Crystal; Symmetry; System; Functional; Remark; Initial-state Mg 2p core-level binding-energy shift relative to the perfect crystal, averaged over 4 atoms 2.3 Å from the defect center [eV]; Initial-state Mg 2p core-level shift ΔEB with respect to the perfect crystal for the atom at 3.1 Å from the defect centre [eV]
MgO (magnesium oxide); Fm-3m, #225; Ga-for-Mg substitution next to a F-for-O substitution, charge state 0; DFT-r2SCAN; such values missed their lab check, which had only other elements; 0.44; -0.08